[r2SCAN on HSE06 geometries] cubic indium(III) oxide, Zn–Zr defect pair (Zn_In–Zr_In), charge +1, spin 1/2, on the In site with 6 O at a mean 2.19 Å and the In site with 6 O at a mean 2.19 Å, about C1 symmetry, nucleus: In with 6 O at 2.14 to 2.27 Å, 2.27 Å from the atom with the most spin: quadrupole coupling eQVzz/h of ¹¹⁵In = 157 MHz, net spin on the atom (in its Voronoi cell) = -0.005 electrons